Calculated properties

When Pt5S3Se6Te (P3m1) is calculated with DFT (LDA), the density of states within about 0.4 eV of the Fermi level is 0.278 states/eV per atom.
When MgRhCoSi (F$\bar{4}$3m, #216) is calculated with DFT (LDA), the density of states within about 0.4 eV of the Fermi level is 0.463 states/eV per atom.